First-principles data

When an O atom (bonded to 2 Ga and 2 Zn; 3.58 Å from the defect) at interstitial H (charge +1; as a hydroxyl; nearest metals Zn at 2.4 Å, Ga at 2.5 Å, Ga at 2.5 Å, In at 2.6 Å and In at 3.0 Å) in low-density amorphous InGaZnO4 (5.53 g/cm³) is calculated with r2SCAN meta-GGA (remark: such values missed their lab check; a learned potential made the glass), the quadrupole coupling C_Q of ¹⁷O is 3.69 MHz and the field-gradient asymmetry η is 0.68.